Calculated properties

Sr2Ga3 intermetallic [Cmcm], (0 0 1) face, 6.5 Å film; LDA; E_vac − EF 2.62 eV
sodium nickelate [Pmmn], (0 1 0) face, 11.3 Å film; BEEF-vdW; E_vac − EF 4.32 eV
CaGa3Al intermetallic [I4mm], (1 0 0) face, 8.6 Å film; HSE06; E_vac − EF 4.01 eV
Fe4Co3Pd intermetallic [I4/mmm], (1 0 0) face, 7.7 Å film; HISS; E_vac − EF 4.41 eV
Pd5Sn [C2/m], (100) surface, 8.3 Å film; GGA-PBEsol; E_vac − EF 4.77 eV
Ti5In2Bi intermetallic [I4/mmm], (1 0 0) face, 10.4 Å film; LDA; E_vac − EF 4.24 eV
La2Fe2P2N [C2/m], (110) surface, 10.4 Å film; AM05; E_vac − EF 1.57 eV
Ti4MoIr5 intermetallic [P4/mmm], (1 1 0) face, 6.1 Å film; HSE06; E_vac − EF 4.49 eV
lanthanum platinum zinc silicide (LaPt2ZnSi) [P4/nmm], (1 0 0) face, 8.4 Å film; GGA-PBEsol; E_vac − EF 3.71 eV
tin bismuth phosphide (Sn4Bi2P) [R-3m], (10-11) face, 7.4 Å film; r²SCAN; E_vac − EF 4.18 eV
TiNiSi-type MnNiGe, (0 1 0) face, 5.4 Å film; HSE06; E_vac − EF 4.65 eV
Sr2O5I [C2], (0 0 1) face, 11.3 Å film; BEEF-vdW; E_vac − EF 3.95 eV
Hf2SiAsTe2 [P-4m2], sheet, 1 layer; r²SCAN+D3(BJ); E_vac − EF 4.50 eV
FePt2 intermetallic [I4_1/amd], (0 0 1) face, 5.7 Å film; HISS; E_vac − EF 5.13 eV
magnesium rhodium aluminum silicide (Mg3RhAl3Si2) [P-62m], (10-10) face, 11.6 Å film; GGA-PBEsol; E_vac − EF 3.94 eV
CeTiGe [P4/nmm], (100) surface, 10.0 Å film; GGA-PBEsol; E_vac − EF 3.39 eV